{"compound": "orthorhombic CrIn2Se4", "space_group": "Imma, #74", "system": "neutral Cr on the In site (6-fold site), 28-atom supercell", "method": "r2SCAN+rVV10", "electronic density of states near the Fermi level (within about 0.4 eV) [states/eV per atom]": 0.310, "spin polarization around the Fermi energy [%]": 52.49, "net spin magnetization integrated over the cell [μ_B]": 18.11, "largest atomic spin magnetic moment [μ_B]": 3.505}
{"compound": "orthorhombic MnPt6Ti5", "space_group": "Immm, #71", "system": "(0 0 1) surface, 11.8 Å thin film", "method": "DFT (PBEsol)", "E_surf [J m-2]": 2.45}